CdO4Sn3, ultrathin sheet by HSE06@PBE (remark: doubtful) -> ionization potential (IP) 5.80 eV
ScCu2 (I4/mmm) by PBEsol -> average volume per atom 14.6 Å^3/atom
orthorhombic C3Nb2Ta (Immm, orthorhombic), applied [010]–[100] shear of +3% by r²SCAN+rVV10 -> density of states within about 0.2 eV of the Fermi energy 0.320 states/eV per atom
tetragonal PZO (P4mm, tetragonal), biaxial ε∥ = -2.25%, (001) plane by PBE (remark: without LO-TO splitting) -> highest phonon wavenumber at q = 0 (without LO–TO splitting) 567 1/cm